{"compound": "hydroxylated m-HfO2(001) at a bridging OH coverage of 7.6 nm⁻²", "system": "surface Hf atom (bonded to 6 O, and to N of the adsorbate; 1.1 Å below the adsorbate-free surface's top heavy atom) beside intact adsorbed HNMe2, adsorbed at a surface density of 0.95 × 10¹⁴ per cm²", "method": "r2SCAN+rVV10", "shortest Hf–O bond length [Å]": 2.00, "maximum Hf–O bond length [Å]": 2.27, "surface–adsorbate Hf–N bond length [Å]": 2.46}